Computed values

Calculations on orthorhombic Pb2HgTe3 in Immm, orthorhombic with r²SCAN yield an average volume per atom of 33 Å3/atom.
Calculations on Ta16AlGa in C2/m with r²SCAN yield an average volume per atom of 18 Å3/atom.
Calculations on trigonal CdGeTe in P3m1, trigonal with r2SCAN+rVV10 yield a bulk modulus K of 44 GPa.
With PET-OMAD-S (machine-learned potential), we obtain for tetragonal Ag4TeO5 in I4/m, tetragonal a C44 of 31.96 GPa, a Poisson's ratio (Voigt–Reuss–Hill average) of 0.347, a longitudinal wave speed cL in a polycrystal of 4.170 km s⁻¹, a transverse sound velocity vt of the polycrystalline aggregate of 2.019 km s⁻¹ and a Debye temperature ΘD from the average sound velocity of 282.8 K.
Calculations on tetragonal Pd4Co4Si3Ge in I4mm, tetragonal with HSE (remark: doubtful: a missing or small moment may come from starting with too little spin, or none) yield an average volume per atom of 13 Å3/atom.
With GGA-PBEsol, we obtain for Ti5Al2C3 MAX phase (remark: doubtful) an electronic density of states near the Fermi level (within about 0.2 eV) of 0.310 states/eV per atom.
With r2SCAN+D3(BJ), we obtain for monoclinic Sr2CdGeN in P21/m, monoclinic (biaxial ε∥ = -3%, (001) plane) an average volume per atom of 24 Å3/atom.
Calculations on rhombohedral CdZnSeTe in R3m, rhombohedral with PET-OMat-S+D3(BJ) (machine-learned potential) yield an average volume per atom of 28 Å3/atom.
Calculations on orthorhombic hafnium dichloride in Fmm2, orthorhombic with vdW-DF2 yield a calculated lowest direct band-gap energy E_dir of 1.599 eV.
With HSE06+D3, we obtain for monoclinic C6H18Si2Po in C2/c, monoclinic an average volume per atom of 11 Å3/atom.
With PET-OMat-S (machine-learned potential), we obtain for monoclinic Mn3Fe2Co2 in Cm, monoclinic a lowest optical phonon frequency at Γ (imaginary shown as negative) of 102.6 cm⁻¹.
With r²SCAN, we obtain for rhombohedral Sn5S2Te3 in R-3m, rhombohedral a calculated VBM–CBM gap of 0.0 eV.
With SevenNet-l3i5 (machine-learned potential), we obtain for tetragonal TaCo2Ni in I-4m2, tetragonal (strained +3% in shear between [100] and [001]) a strain energy Es of 2.842 meV/atom and a τ of 2.484 GPa.
With MVS, we obtain for CaCoCu4O6 in Pmm2 an electronic density of states near the Fermi level (within about 0.4 eV) of 0.457 states/eV per atom, a spin polarization near the Fermi level of -24.55 % and a largest local spin magnetic moment μ_spin of 2.807 μ_B.
With GGA-PBEsol, we obtain for trigonal Ni2AgCu2In in P3m1, trigonal a calculated VBM–CBM gap of 0.0 eV.
With DFT-LDA, we obtain for orthorhombic lead(II) oxide (3 GPa) an effective mass of electrons of 0.27 m₀.
With r²SCAN, we obtain for triclinic Ag4In4Se5S3 in P1, triclinic (biaxial ε∥ = +1%, (001) plane) a strain energy Es of 1.091 meV/atom and a mean in-plane stress σ∥ (positive = tensile) of 0.683 GPa.
Calculations on orthorhombic chlorogermane in Cmc21, orthorhombic with rev-vdW-DF2 yield a calculated VBM–CBM gap of 4.7 eV.
With r²SCAN, we obtain for monoclinic Al2In4SbPAs4 in Cm, monoclinic an E_form of -0.4 eV/atom.
With MN15-L, we obtain for monoclinic Cu3AsSSe3 in Cm, monoclinic a calculated VBM–CBM gap of 0.0 eV.
Calculations on IrPtAg2Al4 in P4mm (-1.5% uniaxial strain along [100]) with GGA-PBEsol yield an average volume per atom of 15 Å3/atom.
Calculations on monoclinic La6Bi3PTe2 in C2/m, monoclinic with GGA-PBEsol yield an electronic density of states near the Fermi level (within about 0.4 eV) of 0.385 states/eV per atom.
Calculations on triclinic C7H10O5 in P1, triclinic with DFT-LDA (remark: doubtful) yield a directional harmonic mean hole mass ⟨1/mh*⟩⁻¹ of 6.166 m₀.
With DFT-LDA, we obtain for trigonal HfVSn2S8 in P3m1, trigonal a net magnetic moment μ of 0.1 μ_B/atom.